Computed values

Calculations on InNiAu$_2$Sn$_2$ (Immm, No. 71) with DFT (LDA) yield a density of states within about 0.2 eV of the Fermi energy of 0.450 states/eV per atom.
Calculations on L12 Ni$_3$Mn with DFT-PBEsol yield a minimum optical phonon frequency ω$_{min}$ at the Γ point (imaginary modes negative) of 221.3 cm^-1.